{"compound": "SnPbHgO2Cl2", "space_group": "Cm", "method": "PBEsol", "remark": "doubtful: the cell and its end members may not have kept one structure", "alloy formation enthalpy from the C2/m parent compounds Pb₂HgO₂Cl₂ and Sn₂HgO₂Cl₂ [meV/atom]": -4.011}